{"formula": "ordered NiGe0.5Si0.5", "sg": "P2_1/m", "case": "uniaxial strain ε = +2% along [010]", "xc": "PBE", "longest Si–neighbour distance in the first coordination sphere [angstrom]": 2.424, "average strain perpendicular to the loading direction [%]": -0.823}